| Compound | Case | Method | Remark | Ga-N bond length (min) [angstrom] | Longest Ga-N bond distance [angstrom] | Bond length between surface Ga and adsorbate C [angstrom] |
|---|---|---|---|---|---|---|
| clean (10-10) surface of GaN | surface Ga atom (bonded to 3 N, and to C of the adsorbate; 0.2 Å above the adsorbate-free surface's top heavy atom) beside reacted SiHMe3 (split into C2H7Si (on N) and CH3 (on Ga)), at a coverage of 1.01/nm² | r2SCAN+rVV10 | other products may be lower | 1.97 | 2.04 | 1.97 |